First-principles data

We ran r2SCAN+rVV10 on the (0001) surface of β-magnesium chloride (P-3m1, trigonal) and found that its E_surf is 0.1 J/m2. We ran r2SCAN+rVV10 on the (112) surface of thorium nickel silicide ThNiSi (I4_1md, tetragonal) (without spin polarization) and found that its E_surf is 1.6 J/m2. When the (001) surface of calcium rhodium arsenide CaRh2As2 (I4/mmm, tetragonal) is calculated with DFT (PBE), the E_surf is 0.6 J/m2. When the (010) surface of AcPd intermetallic (Cmcm, orthorhombic) is calculated with r2SCAN+rVV10, the E_surf is 0.8 J/m2.